bare TiN(100), C atom (bonded to O and Ru, and to Ti of the surface) of intact adsorbed tricarbonyl(1,3-cyclohexadiene)ruthenium, coverage 0.86 per nm² by PBEsol ΔSCF on r2SCAN+rVV10 geometries (remark: not checked against measurements) -> core-level C 1s binding-energy shift (relative to C bonded to O and Ru in gaseous Ru(chd)(CO)3, after adding the adsorbate-free surface's work function) -5.09 eV
H/Ru(0001) (1 ML, fcc hollow), C atom (bonded to O, and to Ru of the surface) of intact adsorbed CO, adsorbate coverage of 0.99 per nm² by r2SCAN ΔSCF on r2SCAN+rVV10 geometries (remark: not checked against measurements) -> C 1s XPS chemical shift referenced to C bonded to O in the free CO molecule after addition of the adsorbate-free surface's work function -5.26 eV, C 1s initial-state shift vs. O-bound C in CO(g), adsorbate-free surface work function added 0.65 eV, final-state contribution to the C 1s core-level shift relative to C bonded to O in gas-phase CO, with the work function of the adsorbate-free surface added -5.91 eV
adsorbate-free (111) surface of CoSi₂ with Si/Co/Si as its top three atomic layers, C atom (in C4F5; bonded to 2 F and C, and to Si of the surface; one of 2 alike) of reacted hexafluorobutadiene (split into C4F5 (on Co and Si) and F (on Si)), adsorbate coverage of 0.91 per nm² by PBEsol ΔSCF on r2SCAN+rVV10 geometries (remark: not checked against measurements; other products may be lower) -> ΔBE(C 1s) vs. C bonded to 2 F and C in C₄F₆(g) after adding Φ of the adsorbate-free surface -3.39 eV
(0001) surface of β-Si₃N₄ with NH₂ and NH coverages of 6.0 and 6.0 nm⁻², C atom (bonded to 3 F and C; C-F 1.34 to 1.35 Å, C-C 1.53 Å) of intact adsorbed hexafluoroacetylacetone (enol), adsorbate coverage of 0.67 per nm² by r2SCAN ΔSCF on r2SCAN+rVV10 geometries (remark: not checked against measurements; at best metastable, as a reacted form is lower; less sure, as electrons probably drifted into a level that the hole pulls down) -> chemical shift of the carbon 1s binding energy relative to carbon bound to 3 F and C in Hhfac vapour, with its heavy neighbours 1.32, 1.34, 1.35 and 1.54 Å away -3.16 eV, final-state (screening) part of the C 1s shift (relative to C bonded to 3 F and C in gaseous Hhfac, 1.32, 1.34, 1.35 and 1.54 Å from its heavy neighbours) -0.92 eV
bare W(110) surface, C atom (bonded to H and 2 O, and to W of the surface) of intact adsorbed HCOOH, adsorbate coverage of 0.88 per nm² by PBEsol ΔSCF on r2SCAN+rVV10 geometries (remark: not checked against measurements) -> C 1s binding energy plus the adsorbate-free surface's work function, minus the 1s binding energy of C bonded to H and 2 O in gas-phase HCOOH -4.21 eV
hydroxylated cubic bixbyite In₂O₃(111) (3.4 bridging OH/nm²), C atom (in C9H24HfN3; bonded to 3 H and N; C-N 1.46 Å; one of 2 alike) of the adsorbed product of the step O-H* + Hf(NEtMe)4 → O-Hf(NEtMe)3* + HNEtMe, adsorbate coverage of 0.56 per nm² by HSE06 ΔSCF on r2SCAN+rVV10 geometries (remark: not checked against measurements; the product may have lower forms) -> C 1s BE shift with respect to C attached to 3 H and one N in gas-phase tetrakis(ethylmethylamino)hafnium -1.03 eV
amorphous SiO₂ with a surface Si-CH₃ density of 4.1 nm⁻², C atom (in a molecule with no bond to the surface; bonded to 3 H and N; one of 8 alike) of intact adsorbed Zr(NMe2)4, adsorbate coverage of 0.69 per nm² by HSE06 ΔSCF on r2SCAN+rVV10 geometries (remark: not checked against measurements; one small patch, and a learned potential made the glass) -> change in C 1s binding energy from that of C bonded to 3 H and N in tetrakis(dimethylamino)zirconium vapour -0.80 eV
bare Ir(111) surface, C atom (in C4H13NSi2; bonded to 3 H and Si; one of 4 alike) of reacted SiMe3(NHSiMe3) (split into C4H13NSi2 (on Ir) and 2 × CH3 (on Ir)), adsorbate coverage of 0.98 per nm² by r2SCAN ΔSCF on r2SCAN+rVV10 geometries (remark: not checked against measurements; other products may be lower; a charge-transfer final state, so the main line may lie higher) -> core-level C 1s binding-energy shift (relative to C bonded to 3 H and Si in gaseous SiMe3(NHSiMe3), after adding the adsorbate-free surface's work function) -0.02 eV, final-state (screening) part of the C 1s shift (relative to C bonded to 3 H and Si in gaseous SiMe3(NHSiMe3), after adding the adsorbate-free surface's work function) -1.82 eV
hydroxylated monoclinic HfO2(-111), with 2.3 terminal OH and 2.3 bridging OH per nm², C atom (in C6H18N3Zr; bonded to 3 H and N; one of 6 alike) of the adsorbed product of the step O-H* + Zr(NMe2)4 → O-Zr(NMe2)3* + HNMe2, coverage 0.76 per nm² by HSE06 ΔSCF on r2SCAN+rVV10 geometries (remark: not checked against measurements; the product may have lower forms) -> change in C 1s binding energy from that of C bonded to 3 H and N in tetrakis(dimethylamino)zirconium vapour -0.27 eV
bare Si0.5Ge0.5(100), with buckled dimers (p(2×2)), C atom (in C2H6Al; bonded to 3 H and Al) of reacted AlMe3 (split into C2H6Al (on Ge and Si) and CH3 (on Si)), coverage 0.82 per nm² by HSE06 ΔSCF on r2SCAN+rVV10 geometries (remark: not checked against measurements; one random arrangement of the alloy; other products may be lower) -> C 1s photoelectron binding-energy shift ΔEb, taking C bonded to 3 H and Al in gaseous (CH3)3Al as zero -0.71 eV
bare Cu(100), C atom (bonded to H, N and C, and to Cu of the surface; one of 2 alike) of intact adsorbed pyridine, coverage 0.99 per nm² by RPBE ΔSCF on r2SCAN+rVV10 geometries (remark: not checked against measurements) -> core-level C 1s binding-energy shift (relative to C bonded to H, N and C in gaseous pyridine, after adding the adsorbate-free surface's work function) -1.98 eV
bare Rh(111) surface, C atom (bonded to 3 C and Ru; C-C 1.45 to 1.51 Å, C-Ru 2.29 Å) of intact adsorbed Ru(EtCp)2, adsorbate coverage of 1.01 per nm² by r2SCAN ΔSCF on r2SCAN+rVV10 geometries (remark: not checked against measurements; partly dissociated, with a bond stretched by over 18%) -> core-level C 1s binding-energy shift (relative to C bonded to 3 C and Ru in gaseous Ru(EtCp)2, after adding the adsorbate-free surface's work function) -0.89 eV, initial-state part of the C 1s shift (relative to C bonded to 3 C and Ru in gaseous Ru(EtCp)2, after adding the adsorbate-free surface's work function) 1.56 eV, final-state (screening) part of the C 1s shift (relative to C bonded to 3 C and Ru in gaseous Ru(EtCp)2, after adding the adsorbate-free surface's work function) -2.45 eV
Mo(110), with half a layer of O in threefold hollows (2×1), C atom (in C2H6N; bonded to 3 H and N; C-N 1.47 Å) of reacted Ta(NMe2)5 (split into C8H24N4Ta (on Mo and O) and C2H6N (on Mo)), coverage 0.89 per nm² by PBEsol ΔSCF on r2SCAN+rVV10 geometries (remark: not checked against measurements; other products may be lower) -> C 1s XPS chemical shift vs. C bonded to 3 H and N in gas-phase Ta[N(CH3)2]5 (adsorbate-free surface work function added) -0.20 eV
bare Al(111) surface, C atom (bonded to 2 H, C and Zn; one of 2 alike) of intact adsorbed ZnEt2, adsorbate coverage of 0.91 per nm² by PBEsol ΔSCF on r2SCAN+rVV10 geometries (remark: not checked against measurements; at best metastable, as a reacted form is lower) -> core-level C 1s binding-energy shift (relative to C bonded to 2 H, C and Zn in gaseous ZnEt2, after adding the adsorbate-free surface's work function) -2.18 eV
bare RuAl(110), C atom (bonded to 2 H, C and Ga, and to Ru of the surface) of intact adsorbed GaEt3, coverage 1.00 per nm² by PBEsol ΔSCF on r2SCAN+rVV10 geometries (remark: not checked against measurements; partly dissociated, with a bond stretched by over 18%; at best metastable, as a reacted form is lower) -> core-level C 1s binding-energy shift (relative to C bonded to 2 H, C and Ga in gaseous GaEt3, after adding the adsorbate-free surface's work function) -1.10 eV
TiSi₂(001) (Strukturbericht C54, clean surface), C atom (in C4H10Ga; bonded to 2 H, C and Ga) of reacted GaEt3 (split into C4H10Ga (on Si and Ti) and C2H5 (on Si and Ti)), adsorbate coverage of 0.64 per nm² by r2SCAN ΔSCF on r2SCAN+rVV10 geometries (remark: not checked against measurements; the thin slab distorts; the surface is metastable, as it has a lower form; other products may be lower) -> core-level C 1s binding-energy shift (relative to C bonded to 2 H, C and Ga in gaseous GaEt3, after adding the adsorbate-free surface's work function) -1.18 eV, initial-state part of the C 1s shift (relative to C bonded to 2 H, C and Ga in gaseous GaEt3, after adding the adsorbate-free surface's work function) 1.18 eV, final-state (screening) part of the C 1s shift (relative to C bonded to 2 H, C and Ga in gaseous GaEt3, after adding the adsorbate-free surface's work function) -2.36 eV